- (112̄0)-oriented wurtzite mercury selenide surface, 4.3-Å-thick slab: DFT (LDA) electron affinity 4.06 eV
- rhombohedral Bi (space group R-3m), (0001) surface, 3.9 Å film: DFT-PBE electron affinity 3.81 eV
- (110)-oriented zinc-blende SiGe surface, H-capped slab of thickness 9.8 Å: AM05 electron affinity 3.25 eV
- (112̄0)-oriented wurtzite zinc sulfide surface, 5.8-Å-thick slab: DFT-PBEsol electron affinity 3.61 eV; vs experiment: ZnS (cubic, F-43m): electron affinity 3.9 eV (298 K)
- (0001)-oriented hexagonal diamond tin surface, H-capped slab of thickness 3.8 Å: DFT (LDA) electron affinity 4.29 eV
- Ga₂NAs, thin film exposing the (112̄0) face, ca. 7 Å thick, in the ordered crystal's own setting, outermost As sites occupied by P: DFT (LDA) electron affinity 4.71 eV
- yttrium scandium gallium nitride (Y₂ScGaN₄) (space group R3m, #160), (112̄0) face, 6.6-Å-thick slab: DFT-PBEsol electron affinity 2.06 eV
- indium gallium aluminum arsenide (InGaAlAs₃) (space group P6₃mc, #186), (101̄0) face, 3.5-Å-thick slab: HSE06@PBE electron affinity 3.25 eV
- MoSSe (space group P3̄m1, #164), freestanding sheet, thickness of 2 layers: PBE0@PBE electron affinity 3.06 eV
- HfZrO₄ (HZO), thin film exposing the (010) face, ca. 10 Å thick, in the ordered crystal's own setting, outermost O sites occupied by Se: HSE06@PBE electron affinity 3.88 eV
- (110)-oriented c-boron nitride surface, 5.1-Å-thick slab: PBE0@PBE electron affinity 2.97 eV; vs experiment: BN (cubic, F-43m): electron affinity -0.3 eV
- MoWSe₃Te, freestanding sheet: DFT-PBE (remark: doubtful) electron affinity 3.53 eV
- FeAlF5 (space group Immm), (100) surface, 5.4 Å film: vdW-DF-C09 electron affinity 4.70 eV
- P (phosphorus), substitutional antimony impurity in a sheet, x_Sb = 5.56%: revTPSS (remark: doubtful) electron affinity 4.45 eV
- indium aluminum phosphide (InAl₄P₅) (space group R3m, #160), (112̄0) face, 7.8-Å-thick slab: PBE+D3(BJ) electron affinity 4.42 eV
- InGaAs2 (space group P3m1), (11-20) surface, 4.2 Å film: PBE+D3(BJ) electron affinity 3.50 eV
- alpha-magnesium chloride (space group R3̄m, #166), freestanding sheet, thickness of 3 layers: PBE+D3(BJ) electron affinity 2.29 eV
- W₂MoS₃Se₃ (space group Cm, #8), freestanding sheet, 1-layer slab: DFT-HSE06 (remark: doubtful) electron affinity 3.40 eV
- rock-salt NaCl (space group Fm-3m), (110) surface, 9.9 Å film: DFT-PBEsol electron affinity 1.89 eV; vs experiment: NaCl (rock salt, Fm-3m): electron affinity 0.5 eV (single crystal, from lowering of Na work function at Na colloids in NaCl, photoconductivity versus photoemission threshold)
- In3Al2P3As2 (space group R3m), (11-20) surface, 8.3 Å film: DFT (LDA) electron affinity 4.13 eV
- HfTiO₄ (hafnium titanate) (space group C2/m, #12), (001) face, 14.4-Å-thick slab: DFT-PBEsol electron affinity 3.60 eV
- Sb4Te3S3, sheet: HSE06@PBE electron affinity 4.11 eV
- (112̄0)-oriented hexagonal perovskite cesium magnesium chloride surface, 7.5-Å-thick slab: DFT-PBE electron affinity 2.02 eV
- LaTaO₄ (lanthanum tantalate) (space group I4̄m2, #119), (100) face, 4.0-Å-thick slab: DFT-PBEsol electron affinity 2.47 eV
- barium molybdenum sulfide (BaMoS₄) (space group I4₁/a, #88), (001) face, 16.2-Å-thick slab: HSE06@PBE electron affinity 4.18 eV
- (110)-oriented rock-salt barium selenide surface (space group Fm3̄m, #225), 13.9-Å-thick slab: SCAN electron affinity 1.97 eV; vs experiment: BaSe (cubic, Fm-3m): electron affinity 0.95 eV (298 K)
- Tl4H3F, sheet: MS2 (remark: doubtful) electron affinity 3.57 eV
- scandium copper indium oxide (ScCu₃In₂O₆) (space group C2/m, #12), (010) face, 4.9-Å-thick slab: PBE+U electron affinity 3.78 eV
- (112̄0)-oriented Pb₂SSe surface (space group R3̄m, #166), 4.3-Å-thick slab: DFT-PBE electron affinity 3.14 eV
- scandium indium nitride (Sc₃InN₄) (space group R3̄m, #166), (112̄0) face, 6.5-Å-thick slab: DFT-PBE electron affinity 3.03 eV
- (100)-oriented SnGeO₄ surface (space group Cmmm, #65), 13.1-Å-thick slab: vdW-DF-cx electron affinity 7.33 eV
- (010)-oriented GaAl₂PAs₂ surface (space group Imm2, #44), 12.0-Å-thick slab: AM05 electron affinity 4.01 eV